Computed values

According to DFT (r2SCAN), Hf on Al's site next to Zr on Al's site in wurtzite AlN (P63mc) has a lowest calculated energy vs. the NN pair (charge +2, separation 4.37 Å) of -0.19 eV. According to DFT (r2SCAN), an arsenic–calcium defect pair (As_N–Ca_Ga) in wurtzite gallium mononitride (remark: As_N–Ca_Ga can rearrange into a lower defect) has a lowest calculated energy vs. the NN pair (charge -1, separation 3.23 Å) of -1.14 eV, a lowest calculated energy vs. the NN pair (charge -1, separation 3.73 Å) of -0.65 eV, a lowest calculated energy vs. the NN pair (charge -1, separation 3.74 Å) of -0.55 eV and a lowest calculated energy vs. the NN pair (charge -1, separation 4.54 Å) of -0.31 eV.